Relaxed structures from a DFT study of the gas-phase protolysis Ru(C2H5)Cp(CO)2 + H2O2 → Ru(OOH)Cp(CO)2 + C2H6

They can include metastable forms and fragments. Learned potentials proposed many of the starting structures.

An intermediate (9 C, 12 H, 4 O and 1 Ru atoms, singlet), relaxed in ωB97X-D3(BJ):
26
pbc="F F F"
Ru 0.678 0.139 0.066
C -1.384 -1.461 0.3
H -1.437 -2.001 1.257
H -0.259 -1.464 0.092
C -2.037 -2.226 -0.846
H -3.105 -2.392 -0.633
H -1.963 -1.658 -1.784
H -1.565 -3.21 -0.993
C 1.067 1.857 1.405
H 0.526 2.789 1.247
C 2.255 1.459 0.706
H 2.841 2.086 0.035
C 2.611 0.137 1.173
H 3.481 -0.439 0.858
C 1.608 -0.296 2.063
H 1.57 -1.262 2.565
C 0.641 0.775 2.207
H -0.247 0.757 2.838
C -0.605 1.303 -1.013
O -0.982 2.44 -0.774
C 1.403 -0.494 -1.543
O 1.937 -0.85 -2.491
O -2.066 1.499 -2.808
H -2.01 2.31 -2.247
O -1.115 0.68 -2.126
H -1.842 -0.477 0.446
